Computed values

Recoil-free γ-ray resonance absorption by ruthenium-99 in monoclinic RuP4 (C2/c, monoclinic) was studied in r2SCAN, where its site-averaged isomer shift δIS (rel. to Ru metal) equals -0.27 mm/s.
Recoil-free γ-ray resonance absorption by ruthenium-99 in tetragonal MgTa4Ru5 (P4/mmm, tetragonal) was studied in r2SCAN, where its site-averaged isomer shift δIS (rel. to Ru metal) equals -0.08 mm/s.
Within r2SCAN, recoil-free γ-ray resonance absorption by ruthenium-99 in orthorhombic Y3Ru3Ga (Cmcm, orthorhombic) is found to have a site-averaged isomer shift δIS (rel. to Ru metal) of 0.14 mm/s.
Within r2SCAN, recoil-free γ-ray resonance absorption by ruthenium-99 in orthorhombic Ru2GeSb (Pmc2_1, orthorhombic) is found to have a site-averaged isomer shift δIS (rel. to Ru metal) of -0.65 mm/s.
Within r2SCAN, the 99Ru Mössbauer spectrum of ScZr3Ru4 (Pmmm) is found to have a site-averaged isomer shift δIS (rel. to Ru metal) of -0.07 mm/s.
The 99Ru Mössbauer spectrum of Ti2Ru5B4 (Pbam) was studied in r2SCAN, where its site-averaged isomer shift δIS (rel. to Ru metal) equals -0.21 mm/s.
Recoil-free γ-ray resonance absorption by ruthenium-99 in monoclinic La4Ru3C5 (C2/m, monoclinic) was studied in r2SCAN, where its site-averaged isomer shift δIS (rel. to Ru metal) equals -0.04 mm/s.